CH3C(N)N adsorbate on the Al/Co-terminated CoAl(110) facet by RPBE//rev-vdW-DF2 (remark: the same calculation in rev-vdW-DF2 missed its lab check) -> formation energy w.r.t. CH4(g) + NH3(g) + H2(g) 3.25 eV
dried amorphous SiO2, with strained, exposed Si and 1.4 free OH per nm², C atom (in C3H8N; bonded to 3 H and C) of reacted Zr(NEtMe)4 (split into C9H24N3Zr (on O and Si) and C3H8N (on Si)), coverage 0.69 per nm² by HSE06 ΔSCF on r2SCAN+rVV10 geometries (remark: not checked against measurements; one small patch, and a learned potential made the glass; the surface is metastable, as it has a lower form; other products may be lower) -> core-level C 1s binding-energy shift (relative to C bonded to 3 H and C in gaseous Zr(NEtMe)4) -0.29 eV
clean Mo(110) surface, reaction [C6H17N2Si]* + HfCl4 → Cl* + [C6H17N2Si]HfCl3* at a full inhibitor layer of bis(dimethylamino)dimethylsilane (bound by SiMe2(NMe2)2 → SiC6H17N2* + ½ H2; 2.0 per nm²), A = 1.54 nm² per cell by r2SCAN+rVV10 (remark: an unconfirmed saddle) -> reacting Hf···N separation at the transition state 2.19 angstrom, reacting Hf···Cl separation at the transition state 3.19 angstrom, reacting Cl···Mo separation at the transition state 2.63 angstrom
the transition state of the gas-phase silylation SiH(CH3)3 + Si2H6 → CH3Si(CH3)2SiH3 + SiH4, singlet path by ωB97X-D3(BJ) -> length of the Si-H bond being cleaved 1.73 angstrom, Si-H Mayer bond order (breaking bond) 0.36, length of the breaking Si–Si bond 2.54 angstrom, Mayer bond-order index for the dissociating Si-Si bond 0.57, Si–Si bond-forming distance 2.65 angstrom, Mayer bond order (MBO) of the Si–Si bond being formed 0.44
the gas-phase reaction Al(C2H5)3 → AlH(C2H5)2 + C2H4 by PBE0-D3(BJ) -> absolute value of the TS imaginary frequency 615 cm-1, transition-state C–H bond length for the bond being broken 1.76 angstrom, transition-state Al–C bond length for the bond being broken 2.155 angstrom, Al-H bond length in the transition state (forming bond) 1.671 angstrom
S solute atom at the [1-10]-axis Σ11 symmetric tilt CSL boundary on the (113) plane of fcc Ir, solute coverage of one atom per 0.86 nm² by RPBE (remark: the same calculation in r2SCAN missed its lab check) -> minimum segregation energy over all sites, relative to a substitutional site in bulk Ir (negative if bound) -0.80 eV
the L12 Al3Sc(111) / 6 atomic planes of rock-salt TiN(001) / L12 Al3Sc(111) junction, listed from the bottom up, matched at 3:10:3 surface cells, strained by up to 2.3%, close-packed rows parallel, the two leads aligned by DFT-r2SCAN (remark: an idealized interface) -> Al3Sc/TiN interfacial spacing (Al3Sc underneath) 2.56 angstrom, d_min(Al-N) between the bottom Al3Sc and the TiN 2.09 angstrom, d_min(Al-Ti) between the bottom Al3Sc and the TiN 2.81 angstrom, d_min(Sc-N) between the bottom Al3Sc and the TiN 2.35 angstrom, d_min(Sc-Ti) between the bottom Al3Sc and the TiN 3.03 angstrom
EtI adsorbed on bare W(110), molecular adsorption, coverage 0.88 nm⁻² by vdW-DF2 (remark: the same calculation in r2SCAN+rVV10 missed its lab check; at best metastable, as a reacted form is lower in r2SCAN+rVV10) -> ΔE_ads (negative means binding) -0.75 eV
4H-SiC, Cl-on-C substitution adjacent to a C vacancy, 4H polytype, charge +2, spin 1/2, on the quasi-cubic site of C and the quasi-cubic site of C, about C1 symmetry, nucleus: C with 4 Si at 1.87 to 1.89 Å, 1.87 Å from the atom with the most spin, mean of 2 alike by PBEsol on HSE06 geometries -> ¹³C isotropic hyperfine parameter a_iso 22.0 MHz, b(¹³C) (where A∥ = a + 2b) 4.85 MHz, integrated spin magnetization in the atom's Voronoi volume 0.052 electrons
the gas-phase dissociation MoO2I2 → MoOI2 + O by r2SCAN-D4//ωB97X-D3(BJ) (remark: not checked against measurements) -> BDE(0 K) 6.34 eV
organosilicate glass (SiCOH) with CH3/Si = 2/3 (Si27C18O45H54 model), one CH4 molecule, one amorphous cell, at the diffusion path's bottleneck, nearest atom 1.69 Å from its center in the gas-free matrix, minimum penetrant–matrix distance H–H 2.03 Å by r2SCAN+rVV10 (remark: the glass is a bond-switching model) -> length of the diffusive jump over the energy barrier 4.8 angstrom, maximum displacement of any glass atom between the initial and final states of the hop 1.8 angstrom, saddle-point energy of that single hop relative to its higher-energy endpoint (lower-precision settings) 0.60 eV, energy barrier for that single jump from its lower-energy side at coarser settings 0.75 eV
gas-phase formation of SiCl3I and HCl from SiCl4 and HI by protonolysis by transition-state theory with Eckart tunneling on ωB97M-V//ωB97X-D3(BJ) (remark: this method missed its lab check on rates) -> log10 of the reaction efficiency k/k_coll at 100 °C in the high-pressure limit -29.4, log10 of the reaction efficiency k/k_coll at 200 °C in the high-pressure limit -23.9, log10 of the reaction efficiency k/k_coll at 300 °C in the high-pressure limit -20.3, log10 of the reaction efficiency k/k_coll at 400 °C in the high-pressure limit -17.7
tetragonal P42/nmc phase of HfO2 with Y on 6.25% of the cation sublattice, 1.56% of O sites vacant for charge compensation and a further 3.12% vacant without compensation, stress-free, Hf30Y2O61 SQS supercell, one configuration by r2SCAN+rVV10 -> effective coordination number around Y 7.7, mean bond distance of Y to its bonded neighbours 2.316 angstrom, effective coordination number around Hf 6.5, mean bond distance of Hf to its bonded neighbours 2.137 angstrom, effective coordination number around O 3.4, mean bond distance of O to its bonded neighbours 2.145 angstrom
anatase TiO2 co-doped with 2 Ga substituting for Ti and 2 interstitial Li per 8 formula units, lowest-energy arrangement identified, zero stress, space group P-1, ideal anatase cell setting with a ≤ b by PBEsol on r2SCAN+rVV10 geometries (remark: not checked against measurements) -> average BEC of Ti along a 6.33 e, average Ti Born charge Z* parallel to b 5.91 e, average c-axis Born charge of titanium 5.29 e, average BEC of Ga along a 3.80 e, average Ga Born charge Z* parallel to b 4.00 e, average c-axis Born charge of gallium 3.76 e
hydroxyl-terminated beta-Ga2O3 (010) surface carrying 5.8 OH/nm² at terminal sites and 5.8 OH/nm² at bridging sites, surface O atom (bonded to 2 Ga, and to Hf of the adsorbate; 1.6 Å below the adsorbate-free surface's top heavy atom) beside the adsorbed product of the step O-H* + Hf(NEtMe)4 → O-Hf(NEtMe)3* + HNEtMe, areal coverage of 0.73 per square nanometer by r2SCAN on r2SCAN+rVV10 geometries (remark: the product may have lower forms) -> ground-state partial charge on O from Bader analysis -1.30 e, atoms-in-molecules (AIM) charge on O with the core vacancy present and its charge counted -0.78 e
diamond cubic Si (Fd-3m), interstitial Al, charge +2, spin 1/2, about Td symmetry, nucleus: Si with 4 Si at 2.35 to 2.36 Å, 4.54 Å from the atom with the most spin, mean of 12 alike by DFT-HSE06 (remark: the isotropic part lacks core polarization) -> isotropic ²⁹Si hyperfine parameter A_iso -3.14 MHz, silicon-29 dipolar hyperfine coupling constant (A∥ − A_iso)/2 -0.96 MHz